1. orthorhombic BeZn2S2Se (#44): PBEsol static dielectric constant 8.8
2. rhombohedral Ba2F3Cl (#160): PBEsol static dielectric constant 7.5
3. monoclinic MgZn4O5 (#12), biaxial ε∥ = -1%, (001) plane: r2SCAN static dielectric constant 19.9
4. cubic Ba2ZnWO6 (#225), uniaxial strain ε = -2.4% along [110]: PBEsol static dielectric constant 31.5; vs experimental value: unstrained Ba2ZnWO6 (Fm-3m): static permittivity 28.1 (ceramic, at 8 GHz, sintered at 1340 C)
5. tetragonal SrZrO3: PBE static dielectric constant 58.6; vs experimental value: SrZrO3 (Pnma): static permittivity 30 (ceramic, at 11 GHz)
6. tetragonal YPaO4 (#141): r2SCAN+D3(BJ) static dielectric constant 21.6
7. HfO2 (P42/nmc), -3% biaxial strain in the (110) plane, other dimensions held: PBE static dielectric constant 38.7; vs experimental value: HfO2 (phase not stated): static permittivity 25 (gate dielectric)
8. orthorhombic AlGaPAs (#26): PBEsol (remark: doubtful) static dielectric constant 12.3
9. sylvite (KCl): PBEsol static dielectric constant 5.2; vs experimental value: static permittivity 4.68 (NaCl structure)
10. orthorhombic W2S3Te (#26), uniaxial strain ε = -2.4% along [100]: PBE+D3(BJ) static dielectric constant 13.5
11. zinc-blende ZnS (F-43m), +0.5% uniaxial strain along [110]: PBE static dielectric constant 9.4; vs experimental value: unstrained ZnS (sphalerite, F-43m): static permittivity 8.3 (at 10^12 Hz)
12. beta-Zr2N2S: r2SCAN static dielectric constant 21.7